Relaxed structures from a DFT study of cyclo[CH(SiI2)CHCHCHCH] adsorbed on Si-terminated HfSi(210) (axes b < c < a)

They can include metastable forms and reference structures, such as a clean host or a free molecule. Learned potentials proposed many of the starting structures, and made any amorphous part.

A slab (C5H5Hf24I2Si25), relaxed in rev-vdW-DF2 with the first 20 atoms held:
61
Lattice="11.48 0 0 -4.7718 9.3161 0 0 0 22.5" pbc="T T F"
Si 0.788 1.233 6
Si 4.815 4.577 6
Si -1.598 5.891 6
Si 2.429 9.235 6
Hf 9.566 1.217 6.156
Hf 3.223 2.393 6.156
Hf 7.18 5.875 6.156
Hf 0.837 7.051 6.156
Hf 6.514 2.595 6.669
Hf 0.172 3.771 6.669
Hf 4.129 7.253 6.669
Hf -2.214 8.428 6.669
Si 4.923 0.411 6.825
Si 8.95 3.754 6.825
Si 2.537 5.069 6.825
Si 6.564 8.412 6.825
Si 2.329 3.303 8.543
Si 7.395 4.618 8.543
Si -0.057 7.961 8.543
Si 5.009 9.276 8.543
Hf 0.742 1.12 8.745
Hf 2.308 9.274 8.744
Hf 4.695 4.621 8.751
Hf -1.66 5.785 8.769
Hf 4.039 1.334 9.239
Hf 9.181 2.494 9.227
Hf 1.646 6.002 9.231
Si 0.069 3.781 9.34
Hf 6.789 7.132 9.28
Si 6.472 2.517 9.388
Si 4.071 7.178 9.4
Si -2.324 8.442 9.403
Hf 4.971 9.248 11.136
Si 4.948 3.264 11.223
Hf 2.257 3.373 11.172
Hf 7.341 4.539 11.226
Hf -0.119 8.017 11.183
Si -0.147 2.139 11.256
Si 2.571 7.977 11.293
Si -2.505 6.777 11.362
Hf -0.785 4.78 11.619
Hf 1.621 0.218 11.764
Hf 6.787 1.226 11.791
Hf 4.401 5.866 11.773
Si 9.074 2.616 11.998
Si 1.604 5.884 12.041
Si 6.699 7.413 12.028
Si 4.047 1.223 12.09
C 6.145 5.152 13.488
H 6.874 4.315 13.585
Si 5.055 8.913 13.698
C 6.559 6.586 13.815
C 4.827 4.976 14.036
H 4.298 4.022 14.069
H 7.531 6.679 14.321
C 4.286 6.196 14.43
I 0.829 0.645 14.634
C 5.376 7.229 14.602
I 7.415 0.516 14.727
H 3.294 6.307 14.868
H 5.604 7.394 15.673

A slab (C5H5Hf24I2Si25), relaxed in rev-vdW-DF2 with the first 20 atoms held:
61
Lattice="11.48 0 0 -4.7718 9.3161 0 0 0 22.5" pbc="T T F"
Si 0.788 1.233 6
Si 4.815 4.577 6
Si -1.598 5.891 6
Si 2.429 9.235 6
Hf 9.566 1.217 6.156
Hf 3.223 2.393 6.156
Hf 7.18 5.875 6.156
Hf 0.837 7.051 6.156
Hf 6.514 2.595 6.669
Hf 0.172 3.771 6.669
Hf 4.129 7.253 6.669
Hf -2.214 8.428 6.669
Si 4.923 0.411 6.825
Si 8.95 3.754 6.825
Si 2.537 5.069 6.825
Si 6.564 8.412 6.825
Si 2.329 3.303 8.543
Si 7.395 4.618 8.543
Si -0.057 7.961 8.543
Si 5.009 9.276 8.543
Hf 4.695 4.618 8.748
Hf 0.736 1.123 8.763
Hf -1.647 5.768 8.755
Hf 2.308 9.269 8.758
Hf 4.03 1.342 9.226
Hf 9.189 2.482 9.233
Hf 1.647 6.007 9.239
Hf 6.796 7.145 9.238
Si -2.311 8.424 9.342
Si 6.459 2.518 9.385
Si 0.074 3.784 9.406
Si 4.077 7.182 9.405
Hf 2.248 3.352 11.176
Hf 7.379 4.526 11.171
Hf -0.132 8.02 11.174
Hf 5.004 9.207 11.186
Si 4.937 3.317 11.266
Si -2.519 6.752 11.31
Si -0.121 2.095 11.355
Si 2.586 7.995 11.362
Hf 1.599 0.098 11.611
Hf 6.741 1.254 11.757
Hf -0.815 4.757 11.823
Hf 4.388 5.882 11.791
Si 3.963 1.226 12.03
Si 9.078 2.508 11.978
Si 1.617 5.886 12.029
Si 6.701 7.245 12.014
Si 7.192 4.222 13.739
H 0.285 4.679 14.325
H -0.834 7.15 14.444
C -0.78 4.89 14.455
C -1.361 6.213 14.621
I 6.626 1.683 14.699
I 4.795 5.274 14.697
C -1.736 3.945 14.809
H 9.895 2.871 14.897
C -2.647 6.083 15.074
C 8.502 4.647 15.182
H -3.345 6.891 15.288
H 7.994 4.295 16.091

A slab (C5H5Hf24I2Si25), relaxed in rev-vdW-DF2 with the first 20 atoms held:
61
Lattice="11.48 0 0 -4.7718 9.3161 0 0 0 22.5" pbc="T T F"
Si 0.788 1.233 6
Si 4.815 4.577 6
Si -1.598 5.891 6
Si 2.429 9.235 6
Hf 9.566 1.217 6.156
Hf 3.223 2.393 6.156
Hf 7.18 5.875 6.156
Hf 0.837 7.051 6.156
Hf 6.514 2.595 6.669
Hf 0.172 3.771 6.669
Hf 4.129 7.253 6.669
Hf -2.214 8.428 6.669
Si 4.923 0.411 6.825
Si 8.95 3.754 6.825
Si 2.537 5.069 6.825
Si 6.564 8.412 6.825
Si 2.329 3.303 8.543
Si 7.395 4.618 8.543
Si -0.057 7.961 8.543
Si 5.009 9.276 8.543
Hf 0.737 1.109 8.747
Hf 4.695 4.612 8.76
Hf -1.644 5.776 8.756
Hf 2.306 9.272 8.77
Hf 4.029 1.348 9.244
Hf 9.187 2.483 9.231
Hf 1.642 6.001 9.233
Hf 6.805 7.131 9.209
Si 0.079 3.765 9.341
Si 6.463 2.519 9.407
Si 4.072 7.178 9.399
Si -2.314 8.44 9.393
Hf 2.256 3.369 11.182
Hf 7.399 4.544 11.176
Hf -0.135 8.023 11.183
Hf 4.983 9.189 11.176
Si -0.13 2.096 11.291
Si -2.498 6.752 11.337
Si 2.552 7.997 11.326
Si 4.967 3.345 11.35
Hf -0.78 4.758 11.614
Hf 1.571 0.1 11.802
Hf 6.767 1.252 11.792
Hf 4.365 5.923 11.79
Si 6.716 7.158 11.938
Si 3.977 1.229 12.04
Si 9.096 2.586 12.006
Si 1.584 5.893 12.043
Si 4.873 9.071 13.765
H 5.613 1.997 14.237
C 6.642 1.723 14.485
H 1.776 8.82 14.469
C 7.116 0.424 14.605
I 0.779 0.229 14.701
I 4.409 6.389 14.706
C 7.649 2.639 14.975
H 7.545 3.724 14.981
C 8.486 0.482 15.184
C 8.733 1.926 15.402
H 9.658 2.328 15.81
H 3.885 9.137 16.047

A slab (C5H5Hf24I2Si25), relaxed in rev-vdW-DF2 with the first 20 atoms held:
61
Lattice="11.48 0 0 -4.7718 9.3161 0 0 0 22.5" pbc="T T F"
Si 0.788 1.233 6
Si 4.815 4.577 6
Si -1.598 5.891 6
Si 2.429 9.235 6
Hf 9.566 1.217 6.156
Hf 3.223 2.393 6.156
Hf 7.18 5.875 6.156
Hf 0.837 7.051 6.156
Hf 6.514 2.595 6.669
Hf 0.172 3.771 6.669
Hf 4.129 7.253 6.669
Hf -2.214 8.428 6.669
Si 4.923 0.411 6.825
Si 8.95 3.754 6.825
Si 2.537 5.069 6.825
Si 6.564 8.412 6.825
Si 2.329 3.303 8.543
Si 7.395 4.618 8.543
Si -0.057 7.961 8.543
Si 5.009 9.276 8.543
Hf 4.696 4.612 8.748
Hf 2.3 9.272 8.738
Hf 0.74 1.117 8.769
Hf -1.645 5.773 8.779
Hf 4.028 1.357 9.202
Hf 1.644 6.007 9.223
Hf 6.796 7.141 9.24
Hf 9.186 2.48 9.252
Si 4.071 7.184 9.345
Si 6.466 2.513 9.397
Si 0.075 3.776 9.401
Si -2.312 8.43 9.394
Hf 2.269 3.356 11.171
Hf 7.396 4.525 11.189
Hf -0.147 7.995 11.173
Hf 5.022 9.184 11.187
Si 4.985 3.344 11.338
Si -2.526 6.714 11.327
Si 2.592 7.985 11.286
Si -0.118 2.076 11.352
Hf 4.372 5.906 11.611
Hf 1.621 0.086 11.797
Hf 6.741 1.218 11.798
Hf -0.77 4.76 11.794
Si 3.992 1.276 11.94
Si 9.058 2.514 12.037
Si 1.671 5.878 12.006
Si 6.674 7.163 12.041
Si -0.312 7.975 13.761
H -0.866 3.395 14.236
C -0.481 4.389 14.481
H -2.331 5.618 14.465
C -1.252 5.537 14.6
I 6.37 0.508 14.697
I -2.757 9.171 14.711
H 1.668 3.941 14.977
C 0.853 4.664 14.971
C -0.4 6.611 15.179
C 0.914 5.96 15.396
H 1.784 6.471 15.805
H -0.833 7.135 16.044

A slab (C5H5Hf24I2Si25), relaxed in rev-vdW-DF2 with the first 20 atoms held:
61
Lattice="11.48 0 0 -4.7718 9.3161 0 0 0 22.5" pbc="T T F"
Si 0.788 1.233 6
Si 4.815 4.577 6
Si -1.598 5.891 6
Si 2.429 9.235 6
Hf 9.566 1.217 6.156
Hf 3.223 2.393 6.156
Hf 7.18 5.875 6.156
Hf 0.837 7.051 6.156
Hf 6.514 2.595 6.669
Hf 0.172 3.771 6.669
Hf 4.129 7.253 6.669
Hf -2.214 8.428 6.669
Si 4.923 0.411 6.825
Si 8.95 3.754 6.825
Si 2.537 5.069 6.825
Si 6.564 8.412 6.825
Si 2.329 3.303 8.543
Si 7.395 4.618 8.543
Si -0.057 7.961 8.543
Si 5.009 9.276 8.543
Hf -1.647 5.763 8.737
Hf 2.309 9.288 8.744
Hf 0.738 1.113 8.762
Hf 4.689 4.621 8.768
Hf 4.027 1.34 9.24
Hf 9.189 2.474 9.209
Hf 1.637 6.01 9.226
Hf 6.791 7.14 9.267
Si -2.314 8.419 9.329
Si 6.449 2.527 9.391
Si 0.073 3.775 9.387
Si 4.067 7.185 9.396
Hf 7.396 4.532 11.139
Hf 2.24 3.373 11.184
Hf -0.13 8.063 11.175
Si 4.935 3.383 11.336
Si -2.437 6.738 11.256
Si 2.527 8.041 11.281
Hf 4.99 9.163 11.259
Si -0.117 2.071 11.353
Hf 1.65 0.122 11.584
Hf 6.737 1.3 11.784
Hf -0.78 4.739 11.787
Hf 4.362 5.971 11.777
Si 9.09 2.501 11.946
Si 1.595 5.907 12.015
Si 3.985 1.269 12.06
Si 6.85 7.175 12.083
C 5.032 7.72 13.6
Si 7.304 4.572 13.73
H 4.769 8.796 13.711
C 6.446 7.233 13.99
C 4.121 6.726 14.118
H 3.043 6.863 14.186
C 4.8 5.589 14.539
H 7.05 7.959 14.55
I -1.598 4.949 14.681
C 6.269 5.873 14.713
I 6.664 2.167 14.774
H 4.313 4.706 14.952
H 6.549 5.914 15.782
